First-principles data

Calculations on Hf(OMe)4 adsorbed on bare β-Mo2N(001) (coverage 0.69 per nm², intact) with rev-vdW-DF2 (remark: the same calculation in r2SCAN+rVV10 missed its lab check; counts from the monomer, though the vapour can be largely dimers; the surface is metastable, as it has a lower form) yield an adsorption energy (negative if bound) of -3.74 eV.